DFT results

When the electron-induced loss of a singly charged oxygen cation from gas-phase IrOCl3 leaving neutral IrCl3 and 2 free electrons is calculated with r²SCAN-D4//ωB97X-D3(BJ) (remark: not checked against measurements), the thermochemical threshold energy at 0 K is 17.86 eV.
When P-P bond scission in adsorbed P2 to give 2 P* on Mo(321) is calculated with rev-vdW-DF2 (remark: not checked against measurements), the reaction energy (each species adsorbed separately) is -1.56 eV.
When the gas-phase dissociative ionization e⁻ + TeH(iPr) → Te(iPr)⁺ + H + 2 e⁻ is calculated with CCSD(T)//ωB97X-D3(BJ) (remark: not checked against measurements), the thermochemical threshold energy at 0 K is 10.80 eV.
We ran rev-vdW-DF2 on the band of the bend of SiH bonded to three Si (2 modes per cell) at the reacting site before the step BH3(g) + H* → BH2* + H2(g) (at a surface Ge atom next to Si) on H-covered Si(001)-2×1 (2.4 nm² cell) and found that its harmonic wavenumber (intensity-weighted mean) is 592 cm-1.
When MoO2Cl2 adsorbed on a full inhibitor layer of 1,3-dimethylimidazol-2-ylidene (bound by IMe + H* → C5H9N2*; 0.7 per nm²) on OH-terminated amorphous SiO2 (4.1 OH nm⁻²) (1.45 nm² periodic slab model) is calculated with transition-state theory on optB88-vdW//r²SCAN+rVV10 (remark: not checked against measurements; one patch of a glass that a learned potential made; the slab has a lower form; with estimated vibrations), the Arrhenius activation energy of molecular desorption (400 °C) is 1.42 eV, the log10 of the rate constant of molecular desorption in s⁻¹ (250 °C) is 3.9, the log10 of the rate constant of molecular desorption in s⁻¹ (400 °C) is 7.0 and the log10 of the rate constant of molecular desorption in s⁻¹ (550 °C) is 8.9.
We ran r²SCAN + T-matrix and Boltzmann transport on substitutional lithium on the aluminum site (Li_{Al}) in sapphire (alumina) (-2 charge state, 1 × 10²⁰ defects per cm³, excluding scattering by free carriers, isotropic average) (remark: this method missed its lab check on dopants that give free carriers; the defect's scattering is probably a little low) and found that its reduction of the lattice thermal conductivity at 300 K is 11 % and its added thermal resistivity at 300 K is 3.1 m K/kW.
We ran rev-vdW-DF2//r²SCAN+rVV10 on the reaction EtOH → OEt* + H* (by O-H scission; EtOH = ethanol) on bare tungsten(110) (1.13 nm² periodic slab model) (remark: not checked against measurements) and found that its reaction energy (from the separated reactants to the adsorbed products) is -2.43 eV.
We ran ωB97M-V//ωB97X-D3(BJ) on the gas-phase dissociative ionization e⁻ + MeCN → CN + CH3⁺ + 2 e⁻ (parent molecule: acetonitrile) and found that its thermochemical threshold energy at 0 K is 15.27 eV.
We ran transition-state theory on rev-vdW-DF2//r²SCAN+rVV10 on the reaction RuCp2 → C10H9Ru* + H* (by C-H scission; RuCp2 = bis(cyclopentadienyl)ruthenium) at a full inhibitor layer of acetic acid (bound by AcOH → C2H3O2* + ½ H2; 6.7 per nm²), less one molecule per cell, on bare copper(111) (lateral cell area 1.48 nm², under 10 Pa of gas) (remark: not checked against measurements; an unconfirmed saddle; the inhibitors move aside, over an unknown barrier; with estimated vibrations) and found that its Arrhenius activation energy of the reaction from the adsorbed state (250 °C) is 2.57 eV, its log10 of the rate constant of the reaction from the adsorbed state in s⁻¹ (250 °C) is -12.0, its log10 of the reverse rate constant in s⁻¹ (250 °C) is 10.6 and its log10 of the reaction probability per collision (250 °C) is -24.6.
When the reaction Si-C + HF → Si-F + H-C of one molecule with one Si-C bond in amorphous SiCN:H with a hydrogen content of 21 at.% (simulation cell Si46N32C26H28) (attack at Si bearing 1 N and 3 C, at one 1.96 Å bond selected for a low-energy TS, leaving C attached to 4 Si with its other bonds at 85°, 110° and 132° to this one) is calculated with PBE0-D3(BJ) on r²SCAN+rVV10 geometries (remark: not checked against measurements; the glass is a bond-switching model; this glass's gap and easiest reactions may be those of defects), the energy of the molecule beside the bond before it reacts (relative to the free gas and the empty glass) is -0.65 eV.
When an In atom (bonded to 5 O; to 4 O without the defect; 2.75 Å from the defect) at interstitial H (charge +1; as a hydroxyl; nearest metals In at 2.7 Å, In at 2.8 Å, In at 2.9 Å, In at 3.0 Å and In at 3.1 Å) in a-In–Ga–Zn–O with cation ratio In:Ga:Zn = 4:1:1 is calculated with r2SCAN (remark: such values missed their lab check, which had only other elements; a learned potential made the glass; includes a lasting rearrangement of the glass), the quadrupole coupling C_Q of ¹¹⁵In is 164 MHz and the field-gradient asymmetry η is 0.46.
We ran LDA on r²SCAN+rVV10 geometries on the 180° domain wall on (21-30) in wurtzite Al0.583Sc0.417N (an IDB* with a kink every 2½ cells, whose step moves those kinks, one random arrangement of 216 sites) (remark: not checked against measurements) and found that its wall energy is 187 mJ/m².
When AlEt3 adsorbed on hydroxylated rutile SnO2(110), with 4.7 terminal OH and 4.7 bridging OH per nm² (molecular adsorbate, areal density 0.78 nm⁻²) is calculated with r²SCAN+rVV10 (remark: not checked against measurements; the gap nearly closes, so it's sensitive to the cell and method; depends on the slab's thickness; counts from the monomer, though the vapour can be largely dimers; at best metastable, as a reacted form is lower in r2SCAN+rVV10), the adsorption energy (negative if bound) is -1.50 eV.
We ran r²SCAN-D4//ωB97X-D3(BJ) on the electron-induced loss of a singly charged fluorine cation from gas-phase RuF3(OH) leaving neutral RuF2(OH) and 2 free electrons (remark: not checked against measurements; a ground state's spin is unsure) and found that its thermochemical threshold energy at 0 K is 21.46 eV.
When gaseous HfOI⁺ (singlet, cation of: iodooxohafnium) is calculated with ωB97X-D3(BJ), the Hirshfeld charge on the Hf atom is 1.29 e, the Hirshfeld charge on the O atom is -0.37 e and the Hirshfeld charge on the I atom is 0.08 e.
We ran RPBE//rev-vdW-DF2 on Mo(HCl)NCl4 adsorbed on the Mo/N-terminated (001) surface of β-Mo2N (remark: the same calculation in rev-vdW-DF2 missed its lab check) and found that its formation energy (against Mo(s), HCl(g), NH3(g) and H2(g)) is -3.13 eV.
When the aqueous cleavage of the Si-O bond of Si(OH)3-OB(OH)3⁻ (a cluster model of borosilicate glass) by water (helped by H3PO4) (3 further explicit waters, etchant at 1 mol/L, associative path) is calculated with ωB97M-V/SMD//B3LYP-D4 (remark: this method missed its lab check; the change with temperature is unreliable), the Gibbs energy barrier at 80 °C (largest rise from the reactants or any minimum reached first) is 75.9 kJ/mol, the log10 of the Eyring rate per bond in s⁻¹ (80 °C, 1 mol/L of etchant) is 1.6, the Gibbs energy barrier at 160 °C (largest rise from the reactants or any minimum reached first) is 89.4 kJ/mol and the log10 of the Eyring rate per bond in s⁻¹ (160 °C, 1 mol/L of etchant) is 2.2.
We ran PBE0-D3(BJ)//ωB97X-D3(BJ) on the gas-phase ion-pair formation e⁻ + BCl2(acac) → BCl2⁺ + acac⁻ + e⁻ (acac: acetylacetonato) (remark: not checked against measurements) and found that its thermochemical threshold energy at 0 K is 10.40 eV.
When the gas-phase reaction RuI2 → RuI + I is calculated with PBE0-D3(BJ) (remark: not checked against measurements; spin-orbit coupling is treated only roughly), the bond dissociation enthalpy at 298 K is 270.6 kJ/mol and the reaction entropy at 298 K and 1 bar is 123 J/(mol K).
When the decomposition of surface-bound CH3CH2OH to surface-bound CH3CH2O and H on Ir(111) with 11.6 coadsorbed F atoms per nm² (periodic surface cell of 1.03 square nanometres) is calculated with harmonic transition-state theory on optB88-vdW//rev-vdW-DF2 (remark: the same calculation in rev-vdW-DF2 missed its lab check on clean surfaces' barriers), the log10 of the forward rate constant in s⁻¹ (200 °C) is -2.1, the log10 of the forward rate constant in s⁻¹ (300 °C) is 0.6, the log10 of the forward rate constant in s⁻¹ (400 °C) is 2.5 and the log10 of the backward rate constant in s⁻¹ (300 °C, per site at unit coverages) is 5.7.
We ran RPBE//r²SCAN+rVV10 on the reaction O(surface) + 2 HF(g) → 2 F(surface) + H2O(g) on initially bare wurtzite ZnO(10-10), after replacing 1.5 O per nm² by 2 F each (1.34 nm² cell) (remark: not checked against measurements) and found that its mean reaction energy (from zero up to this coverage) is -1.42 eV and its mean reaction energy (from 0.7 per nm² up to this coverage) is -1.48 eV.
We ran PBE0-D3(BJ)//ωB97X-D3(BJ) on the gas-phase dissociative ionization e⁻ + Al(iPr)Cl → Al(iPr) + Cl⁺ + 2 e⁻ (remark: not checked against measurements) and found that its thermochemical threshold energy at 0 K is 16.78 eV.
We ran r2SCAN on an In atom (bonded to 5 O; to 6 O without the defect; 2.55 Å from the defect) at an O vacancy (charge 0; the missing O was bonded to 1 In and 2 Ga; nearest metals Ga at 1.3 Å, Ga at 1.7 Å, In at 2.5 Å, Ga at 3.1 Å and Ga at 3.4 Å) in a-In–Ga–Zn–O with cation ratio In:Ga:Zn = 1:4:1 (remark: such values missed their lab check, which had only other elements; a learned potential made the glass) and found that its quadrupole coupling C_Q of ¹¹⁵In is 268 MHz and its field-gradient asymmetry η is 0.13.
We ran HSE06 on r²SCAN geometries on an O atom (neighbours Ga at 1.82 Å (which has 3 O), Ga at 2.10 Å (5 O), In at 2.30 Å (5 O), In at 2.35 Å (6 O); 3.01 Å from the defect) at an O vacancy (charge +1; the missing O was bonded to 1 In and 2 Ga; nearest metals Ga at 1.8 Å, In at 2.1 Å, Ga at 2.6 Å, Ga at 3.4 Å and Ga at 3.7 Å) in a-In–Ga–Zn–O with cation ratio In:Ga:Zn = 2:3:1 (remark: not checked against measurements; a learned potential made the glass; this form is never the stable one in HSE06) and found that its isotropic ¹⁷O hyperfine coupling is -39.1 MHz, its principal ¹⁷O hyperfine value (smallest in size) is -28.8 MHz, its principal ¹⁷O hyperfine value (middle in size) is -29.0 MHz and its principal ¹⁷O hyperfine value (largest in size) is -59.6 MHz.